Q: What does DFT-PBEsol give for (Al, V) co-doped monoclinic Hf0.5Zr0.5O2 (P21/c) with 9.38% Al and 9.38% V on the cation sites (relaxed lattice parameters and positions (zero stress), one Hf13Zr13Al3V3O64 SQS, no configurational averaging) (remark: not checked against measurements)?
A: The shortest edge length of the pseudo-cubic unit cell is 5.070 Å, the b_pc (a_pc ≤ b_pc ≤ c_pc) is 5.073 Å and the longest pseudocubic lattice constant is 5.323 Å.

Q: What does DFT-r2SCAN give for W solute diffusion along the fcc-Ir Σ7 (321)/[-111] symmetric tilt GB (remark: this method missed its lab check)?
A: The E_m of the W–vacancy complex on Ir sites, ∥ [-111] is 1.61 eV and the E_m of the W–vacancy complex on Ir sites, ∥ [1-45] is 1.61 eV.

Task: estimate the r2SCAN on r2SCAN+rVV10 geometries result for an F atom (in F4Ta; bonded to Ta, and to Si of the surface) of reacted TaF5 (split into F4Ta (on Si) and F (on Si)) on bare NiSi(010), in the setting Pnma, whose b is the shortest axis (coverage 0.89 per nm²) (remark: the thin slab distorts; the surface is metastable, as it has a lower form; other products may be lower).
Answer: ground-state Bader charge of F -0.86 e, final-state partial charge on F from Bader analysis, including the charge of the core hole -0.12 e and ΔN_Bader of the adsorbate (core-hole state minus ground state, overestimates charge transfer) 0.52

Task: estimate the r2SCAN-D4/SMD//B3LYP-D4 result for the formation of SiH3(OH) and SiF(OH)2(CF3) from HF and Si(OH)2(CF3)(OSiH3) in aqueous solution (non-ionized species at 1 mol·L⁻¹ in pure water, solvent not modeled explicitly) (remark: checked against only a few measurements; the continuum hydrates HF too weakly).
Answer: reaction free energy at 25 °C -23.5 kJ mol⁻¹

Task: estimate the LAK on r2SCAN geometries result for a Zn atom (bonded to 4 O and 1 H; to 4 O without the defect; 1.83 Å from the defect) at interstitial H (charge -1; as H on metal; nearest metals Zn at 1.7 Å, Zn at 1.8 Å, Zn at 2.8 Å, Zn at 3.1 Å and In at 3.5 Å) in In-Zn-O in the amorphous phase (In:Zn at. ratio 1:1) (remark: such values missed their lab check; a learned potential made the glass; usually not the lowest form at this charge).
Answer: C_Q (e²qQ/h) of ⁶⁷Zn -5.4 MHz

Q: What does PBEsol ΔSCF on r2SCAN+rVV10 geometries give for a surface Hf atom (bonded to 5 O and F, and to 2 F of the adsorbate; 1.4 Å below the adsorbate-free surface's top heavy atom) beside reacted F2 (split into 2 × F (on Hf)) on fluorinated (001) surface of monoclinic HfO2 with a bridging F coverage of 7.6 nm⁻² (surface coverage 0.95 nm⁻²) (remark: its lab check passed, but had no case like this; one of several forms of this termination; the surface is metastable, as it has a lower form; its calibration, in a metal, may not carry over; other products may be lower; less sure for a transition metal in a compound)?
A: The Hf 4f7/2 binding energy (referenced to the vacuum level of the adsorbate-free surface, calibrated to one measured line) is 22.33 eV.

Q: What does HSE06 on r2SCAN geometries give for substitutional Sc on the Si site at the C core of the Lomer edge dislocation in cubic SiC (F-43m) (Burgers vector 1/2⟨110⟩, line along ⟨110⟩, glide plane (001), core structure: 5/7 ring, one defect per 12.3 Å of line) (remark: not checked against measurements; the crystal between the cell's cores is strongly sheared)?
A: The equilibrium charge state q at the dislocation core for E_F = E_VBM + E_g/2 is -1 e, the most stable charge state in the bulk with the Fermi level at mid-gap is -1 e and the ε(0/-1) − E_VBM in the bulk is 0.57 eV.

Q: What does optB88-vdW//rev-vdW-DF2 give for SiH3SiH2 adsorbed on Ru(0001) precovered with 11.8 F per nm² (1.02 nm² cell) (remark: the same calculation in rev-vdW-DF2 missed its lab check on clean surfaces; an adsorbed state may be short-lived)?
A: The formation energy ΔE_f with respect to gaseous SiH4 and H2 is -1.24 eV.

Q: What does PBEsol on HSE06 geometries give for the complex formed by La replacing Zr and a vacant O site in zircon-type ZrSiO4 (charge 0, spin 1/2, about Cs symmetry, nucleus: O with 1 Si at 1.63 Å and 2 Zr at 2.13 to 2.34 Å, 3.3 Å from the atom with the most spin, mean of 2 alike) (remark: this charge is never the stable one)?
A: The a_iso(¹⁷O) is -3.46 MHz, the anisotropic ¹⁷O hyperfine coupling constant b (A∥ = a + 2b) is -1.82 MHz and the integrated spin magnetization in the atom's Voronoi volume is 0.022 electrons.

Q: What does HSE06 on r2SCAN geometries give for a Ga atom (bonded to 4 O at 1.83 to 1.87 Å) (the 2nd highest in coupling of 3 such) in Ga-Zn-O in the amorphous phase (Ga:Zn at. ratio 1:2) (quenched structure 5, no defects) (remark: such values missed their lab check; a learned potential made the glass)?
A: The ⁷¹Ga QCC (C_Q) is 12.1 MHz.

Q: What does ωB97X-D3(BJ) give for the gas-phase reaction MoH2Cp2 + Si(OCH3)(OSiH3)3 → MoH2(CH3O)Cp + Si(OSiH3)3(cyclo[CHCHCHCHCH]) (second reactant: a molecular model of a methoxy group; surface modeled: silica)?
A: The Mo–C bond distance (reacting bond, first reactant) is 2.22 Å, the Mayer bond order of the reacting Mo-C bond in the first reactant is 2.41, the Hirshfeld charge q_Mo in reactant 1 is 0.35 e, the length of the silicon–oxygen bond that reacts in the second reactant is 1.62 Å, the Si–O Mayer bond order in the second reactant (reacting bond) is 1.24 and the Si Hirshfeld charge (reaction site, second reactant) is 0.6 e.

Task: estimate the DFT-r2SCAN result for heavily mercury-doped GaAs (F-43m, 1.4×10²¹ dopant atoms/cm³ on 6.25% of the gallium sites) (non-SOC calculation, ordered array of neutral impurities, host at its undoped r2SCAN lattice constants) (remark: the same calculation in HSE06 missed its lab check).
Answer: optical band gap widening 0.455 eV

Q: What does DFT-r2SCAN give for an O atom (bonded to 4 Zn; to 5 Zn without the defect; 2.20 Å from the defect) at an O vacancy holding two H (charge +2; as one H on metal and a hydroxyl; the missing O was bonded to 1 Ga and 3 Zn; nearest metals Ga at 1.7 Å, Zn at 2.1 Å, Zn at 2.1 Å, Zn at 2.3 Å and Zn at 3.4 Å) in amorphous Ga-Zn oxide (Ga:Zn = 1:5) (remark: such values missed their lab check; a learned potential made the glass)?
A: The NQCC C_Q for ¹⁷O is -2.68 MHz and the η_Q is 0.69.

Q: What does r2SCAN+rVV10 give for a gain peak (mostly the O-H stretch of hydrogen-bonded OH bonded to Ga and In) in the infrared difference spectrum (after less before, reacting groups only, field normal to the surface, 20 cm-1 line width) of the step O-MoO2Cl* + H2O → O-MoO2(OH)* + HCl (earlier: MoO2Cl2 binds at O-H and loses Cl as HCl) on a-InGaZnO4 terminated by OH at an areal density of 6.9 nm⁻² (simulation cell of 1.2 nm²) (remark: such values missed their lab check in r2SCAN+rVV10; one small patch, and a learned potential made the glass; the product may have lower forms)?
A: The harmonic frequency is 3602 cm-1.

Task: estimate the ωB97X-D3(BJ) result for AlH(CH3O)(CH3) + CH3OH → AlH(CH3O)2 + CH4 (gas-phase protonolysis).
Answer: newly formed Al–O bond distance in product 1 1.69 Å, first-product Mayer bond order for the newly created Al–O bond 1.15, Al Hirshfeld charge (first product) 0.63 e, distance between the newly bonded H and C atoms in the second product 1.10 Å and Mayer bond index for the H-C bond formed in the second product 1.00

Task: estimate the r2SCAN with a full core hole result for an O atom (neighbours Ga at 1.86 Å (which has 5 O), In at 2.10 Å (6 O), In at 2.12 Å (6 O)) in amorphous In-Ga-Zn oxide (In:Ga:Zn = 3:2:1) (defect-free, quenched sample 7, 1 eV broadening, energy scale calibrated to ZnO's measured peak) (remark: such values missed their lab check; a learned potential made the glass).
Answer: E_onset (O K-edge, σ = 0.25 Mb) 531.93 eV, centre of gravity of the oxygen K-edge X-ray absorption spectrum over 528–548 eV 538.61 eV, energy position of peak 1 of 3 in the O K-edge X-ray absorption near-edge structure 533.4 eV, energy of the 2nd of 3 maxima in the oxygen K-edge X-ray absorption spectrum 534.7 eV and position of the 3rd of 3 oxygen K-edge X-ray absorption peaks 540.0 eV